First-principles data

- AlN, pair made of the H interstitial and Sc replacing Al (H_i–Sc_Al), in its lowest form at each charge: HSE06 (remark: not checked against measurements) transition level above the valence band top at a hydrostatic volume change of -1.5% (+1/-1) 3.217 eV, transition level above the valence band top at a hydrostatic volume change of +1.5% (+1/-1) 3.179 eV, transition level above the valence band top at -2% biaxial strain in the (001) plane (+1/-1) 3.366 eV, transition level above the valence band top at +2% biaxial strain in the (001) plane (+1/-1) 3.014 eV, transition level above the valence band top at -1% strain under uniaxial stress along [100] in the most favourable orientation (+1/-1) 3.228 eV, transition level above the valence band top at +1% strain under uniaxial stress along [100] in the most favourable orientation (+1/-1) 3.164 eV
- Si, pair made of Zn on a lattice site and Te on a lattice site (Zn_Si–Te_Si), in its lowest form at each charge: HSE06 transition level above the valence band top at a hydrostatic volume change of -1.5% (+1/0) 0.015 eV, transition level above the valence band top at a hydrostatic volume change of +1.5% (+1/0) 0.034 eV, transition level above the valence band top at +1% strain under uniaxial stress along [110] in the most favourable orientation (+1/0) 0.016 eV